{"compound": "AgSSe", "space_group": "P2/m", "method": "r2SCAN", "shortest S–S bond length [angstrom]": 2.01, "shortest Se–Se bond length [angstrom]": 2.30, "distance between the nearest silver and selenium atoms [angstrom]": 2.66}
{"compound": "Cu5Se2Te2", "space_group": "C2/m", "method": "r2SCAN", "distance between the nearest copper and selenium atoms [angstrom]": 2.36, "distance between the nearest copper and tellurium atoms [angstrom]": 2.58}